{"formula": "Zr3Ga4", "sg": "Immm", "case": "-0.5% biaxial strain in the (001) plane", "xc": "r2SCAN", "volume per atom [A^3/atom]": 18.5}